LaPSe$_{4}$ (#11) by G0W0 with spin-orbit coupling => calculated bandgap 2.29 eV
CsGe$_{26}$Te$_{27}$ (#225), no spin by HSEsol => calculated bandgap 0.00 eV
Ga$_{8}$SiO$_{14}$ (#26) by HSE => calculated bandgap 4.06 eV
ScLiTe$_{2}$ (#164) by HSE => calculated bandgap 1.19 eV
B$_{4}$C (#8) by evGW0 => calculated bandgap 4.13 eV; vs measured: B4C (icosahedral, R-3m): band gap = 2.0 eV
TiHf$_{4}$Sr$_{23}$O$_{32}$ (#65) by r2SCAN0 => calculated bandgap 3.00 eV
Sn$_{3}$Be$_{8}$PtSi$_{4}$As$_{16}$ (#82) by r²SCAN => calculated bandgap 0.00 eV
Ca5P8 (C2/m) by HSE => calculated bandgap 1.89 eV